Au_3/m-HfO2(-111) with 2.3 terminal OH/nm² and 2.3 bridging OH/nm², most favorable adsorption geometry found, cluster unreacted with the surface / DFT (PBEsol) (remark: the same calculation in r2SCAN+rVV10 missed its lab check) / Eb/n relative to isolated adatoms (positive = attractive) 1.17 eV / detachment energy of one atom to an isolated adatom 0.79 eV / excess energy per atom relative to the bulk metal 1.54 eV / binding energy per atom relative to free atoms (positive = bound) 2.20 eV
pristine GaAs (110) facet, F atom (bonded to Ga of the surface) of reacted XeF2 (split into Xe (with no bond to the surface), F (on Ga) and F (on As)), θ = 0.74 nm⁻² / r2SCAN ΔSCF on r2SCAN+rVV10 geometries (remark: its lab check passed, but had no case like this; other products may be lower) / EB(F 1s) (adsorbate-free surface E_vac = 0, calibrated to one experimental line) 688.18 eV
V_O near the m-HfO2(001)/a-SiO2 interface, 5.9 Å into the monoclinic HfO2 from interface 2, total charge +1, reaction: H in the O vacancy → the vacancy + H on a nearby anion / HSE06 hybrid DFT (remark: one path at one site in one model; the end is hardly a minimum; the products have a lower arrangement; not checked against measurements) / reverse activation energy 0.01 eV / energy change of the reaction (products minus reactants) 3.21 eV
3-atom Mg nanocluster on adsorbate-free beta-Si3N4(0001), most favorable adsorption geometry found, cluster unreacted with the surface / DFT (PBEsol) (remark: the same calculation in r2SCAN+rVV10 missed its lab check; the surface is metastable, as it has a lower form) / excess energy per atom relative to the bulk metal -1.44 eV / binding energy per atom relative to free atoms (positive = bound) 3.15 eV
aqueous cleavage of the Si-O bond of Si(C(CH3)3)(CH3)2-OSiH3 (a cluster model of a silylated oxide or low-k film) by water, microsolvated by 3 additional waters, in pure water, direct adduct-free channel / LC-ωPBE-D3(BJ)/SMD//B3LYP-D4 (remark: this method missed its lab check) / effective activation Gibbs energy at 25 °C (maximum rise above the lowest preceding minimum, reactants included) 164.1 kJ mol⁻¹ / log₁₀(k_TST/s⁻¹) per bond (pure H₂O, 25 °C) -16.0
layered hexagonal phase of ZnO with a beryllium cation fraction of 25%, constrained to stay flat, 0% biaxial strain relative to the wurtzite phase's (0001) plane, one Zn36Be12O48 SQS cell / DFT (PBEsol) (remark: not checked against measurements) / energy above the wurtzite film 231.3 meV per formula unit
antipolar orthorhombic (Pbca) HfO2 with Sr on 6.25% of the cation sites and Mo on 6.25% of the cation sites, stress-free, one quasi-random Hf28Sr2Mo2O64 cell / r2SCAN+rVV10 / Sr effective coordination number 6.9 / average bond length of Sr 2.386 Å / Hf effective coordination number 6.7 / average bond length of Hf 2.132 Å / Mo effective coordination number 6.4 / average bond length of Mo 1.977 Å
CH3CH(CH3)OH on PF3/Ru(0001) at a precoverage of 2.9 PF3/nm², supercell area of 1.02 nm² / optB88-vdW//rev-vdW-DF2 (remark: the same calculation in rev-vdW-DF2 missed its lab check on clean surfaces) / energy of adsorption (negative = exothermic) -1.22 eV / change in E_ads with respect to the pristine surface (positive = less strongly bound) -0.26 eV
cubic indium sesquioxide, hafnium–magnesium complex (Hf_In–Mg_In), charge +1, spin 1/2, on the In site with 6 O at a mean 2.18 Å and the In site with 6 O at a mean 2.19 Å, about C1 symmetry, nucleus: In with 6 O at 2.12 to 2.29 Å, 2.29 Å from the atom with the most spin / HSE06 hybrid DFT (remark: the isotropic part lacks core polarization) / indium-115 isotropic HFC constant -49.5 MHz / anisotropic ¹¹⁵In hyperfine interaction constant b (A∥ = a + 2b) -2.26 MHz
amorphous oxide of Ga and Zn in the atomic ratio 2:1, O atom (bonded to 3 Ga; 3.11 Å from the defect) at an O vacancy holding two H (charge +2; as one H on metal and a hydroxyl; the missing O was bonded to 2 Ga and 2 Zn; nearest metals Ga at 1.7 Å, Ga at 2.3 Å, Zn at 2.4 Å, Zn at 2.5 Å and Ga at 3.5 Å) / HSE06 on r2SCAN geometries (remark: such values missed their lab check; a learned potential made the glass; the sign means little, as η is near 1) / oxygen-17 quadrupolar coupling C_Q 4.06 MHz
bare Ir(111), ordered monolayer of the alkyne C8H6 (R-C≡CH → RCC* + ½ H2, R = phenyl), 3.93 molecules per nm², 2 per cell / rev-vdW-DF2 (remark: this kind of calculation missed its lab check) / monolayer thickness d between the uppermost atoms of the uncoated substrate and of the molecules, neglecting H 6.0 Å
MgO (Fm-3m), Ga on Mg's site next to a vacancy of Mg, charge -1, atom: Ga with 6 O at 1.96 to 2.14 Å, part of the defect / PBEsol ΔSCF on r2SCAN geometries (remark: such values missed their lab check, which had only other elements) / Ga 2p BE shift referenced to the gallium-on-magnesium defect with charge +1 -0.81 eV